Computed values

Within Boltzmann equation in the hybrid HSE06, Cu3PSe3S [Cm] is found to have a share of the lattice thermal conductivity that is tunnelling between modes at 300 K by the Boltzmann equation in HSE06 of 6.00 %, a ratio of the best direction's lattice thermal conductivity to the worst's at 300 K by the Boltzmann equation in HSE06 of 1.27, a lattice thermal conductivity in its worst direction at 300 K by the Boltzmann equation in HSE06 of 1.82 W/(m K), a mean width of the phonons, as a share of their frequency, at 300 K by the Boltzmann equation in HSE06 of 5.10 % and a mean lattice thermal conductivity in HSE06 at 300 K of 2.13 W/(m K). Within Boltzmann equation in the hybrid HSE06, chromium difluoride (CrF2) [Pbca] is found to have a share of the lattice thermal conductivity that is tunnelling between modes at 300 K by the Boltzmann equation in HSE06 of 7.85 % and a mean width of the phonons, as a share of their frequency, in HSE06 at 300 K of 2.8 %. TiSn3O8 [Immm] was studied in Boltzmann equation in the hybrid HSE06, where its share of the lattice thermal conductivity that is tunnelling between modes at 300 K by the Boltzmann equation in HSE06 equals 2.02 %, its ratio of the best direction's lattice thermal conductivity to the worst's at 300 K by the Boltzmann equation in HSE06 equals 1.50, its lattice thermal conductivity in its worst direction at 300 K by the Boltzmann equation in HSE06 equals 17.27 W/(m K), its mean width of the phonons, as a share of their frequency, in HSE06 at 300 K equals 1.4 % and its mean lattice thermal conductivity at 300 K by the Boltzmann equation in HSE06 equals 20.95 W/(m K). Within Boltzmann equation in the hybrid HSE06, Zn2(SeO3)F2 [Pnma] is found to have a share of the lattice thermal conductivity that is tunnelling between modes at 300 K by the Boltzmann equation in HSE06 of 18.71 %, a ratio of the best direction's lattice thermal conductivity to the worst's at 300 K by the Boltzmann equation in HSE06 of 1.52, a lattice thermal conductivity in its worst direction at 300 K by the Boltzmann equation in HSE06 of 2.28 W/(m K), a mean width of the phonons, as a share of their frequency, at 300 K by the Boltzmann equation in HSE06 of 3.60 % and a mean lattice thermal conductivity in HSE06 at 300 K of 2.7 W/(m K). güggenite (Cu2MgO3) was studied in Boltzmann equation in the hybrid HSE06, where its share of the lattice thermal conductivity that is tunnelling between modes at 300 K by the Boltzmann equation in HSE06 equals 2.08 % and its mean width of the phonons, as a share of their frequency, at 300 K by the Boltzmann equation in HSE06 equals 1.67 %. Within Boltzmann equation in the hybrid HSE06, nickel metasilicate (NiSiO3) [C2/c] is found to have a share of the lattice thermal conductivity that is tunnelling between modes at 300 K by the Boltzmann equation in HSE06 of 10.33 % and a mean width of the phonons, as a share of their frequency, at 300 K by the Boltzmann equation in HSE06 of 1.97 %. Within Boltzmann equation in the hybrid HSE06, Ga2V3O8 [C2/c] is found to have a share of the lattice thermal conductivity that is tunnelling between modes at 300 K by the Boltzmann equation in HSE06 of 2.12 % and a mean width of the phonons, as a share of their frequency, in HSE06 at 300 K of 1.0 %. TlBaLaSi3O9 [P-1] was studied in Boltzmann equation in the hybrid HSE06, where its share of the lattice thermal conductivity that is tunnelling between modes at 300 K by the Boltzmann equation in HSE06 equals 27.58 %, its ratio of the best direction's lattice thermal conductivity to the worst's at 300 K by the Boltzmann equation in HSE06 equals 1.62, its lattice thermal conductivity in its worst direction at 300 K by the Boltzmann equation in HSE06 equals 0.71 W/(m K), its mean width of the phonons, as a share of their frequency, in HSE06 at 300 K equals 3.2 % and its mean lattice thermal conductivity at 300 K by the Boltzmann equation in HSE06 equals 0.96 W/(m K).